* amorphous InGaZnO_x (In/Ga/Zn molar ratio 2/1/1), Zn atom (bonded to 4 O; 3.49 Å from the defect) at interstitial H (charge -1; as H on metal; nearest metals In at 1.8 Å, In at 2.7 Å, Zn at 2.8 Å, Zn at 2.9 Å and Zn at 3.5 Å): LAK on r2SCAN geometries (remark: such values missed their lab check; a learned potential made the glass; usually not the lowest form at this charge) zinc-67 quadrupolar coupling C_Q 21.8 MHz